We ran r²SCAN with spin–orbit coupling on Cr<sub>6</sub>CN<sub>2</sub> in P-31m and found that its orbital moment μ<sub>L</sub> of Cr for spins parallel to [0.18 0 1] is -0.008 Bohr magnetons and its orbital moment μ<sub>L</sub> of Cr with magnetisation parallel to [120] is -0.011 Bohr magnetons. When Sc<sub>3</sub>Zr<sub>3</sub>FeSb<sub>2</sub> in P-62m is calculated with r²SCAN with spin–orbit coupling, the orbital magnetic moment of iron with spins along c is 0.031 Bohr magnetons, the Sc orbital moment for magnetization along the a axis is 0.000 Bohr magnetons and the Fe orbital moment for magnetization along the a axis is 0.036 Bohr magnetons. When ZnScCrS<sub>4</sub> in Imma is calculated with r²SCAN with spin–orbit coupling, the Cr orbital magnetic moment (spin quantization axis along b) is -0.016 Bohr magnetons and the orbital magnetic moment of chromium with spins along c is -0.019 Bohr magnetons. When CrAu<sub>5</sub> in Cmmm is calculated with r²SCAN with spin–orbit coupling, the Cr orbital magnetic moment (spin quantization axis along b) is -0.026 Bohr magnetons and the Cr orbital moment for magnetization along the a axis is -0.029 Bohr magnetons. When CrNi<sub>5</sub> in Cmmm is calculated with r²SCAN with spin–orbit coupling, the orbital magnetic moment of chromium with spins along c is 0.008 Bohr magnetons and the Cr orbital magnetic moment (spin quantization axis along b) is 0.001 Bohr magnetons. When K<sub>2</sub>MnF<sub>5</sub> in C2/c is calculated with r²SCAN with spin–orbit coupling, the Mn orbital magnetic moment (spin quantization axis along b) is -0.004 Bohr magnetons. When CoNi<sub>2</sub>Pd<sub>6</sub> in Fmmm is calculated with r²SCAN with spin–orbit coupling, the orbital magnetic moment of cobalt with spins along c is 0.091 Bohr magnetons and the orbital magnetic moment of nickel with spins along c is 0.081 Bohr magnetons. When Mn<sub>2</sub>PdPt<sub>5</sub> in Pbam is calculated with r²SCAN with spin–orbit coupling, the Mn orbital moment for magnetization along the a axis is 0.019 Bohr magnetons, the Pd orbital moment for magnetization along the a axis is 0.005 Bohr magnetons, the Mn orbital magnetic moment (spin quantization axis along b) is 0.019 Bohr magnetons and the Pd orbital magnetic moment (spin quantization axis along b) is 0.004 Bohr magnetons.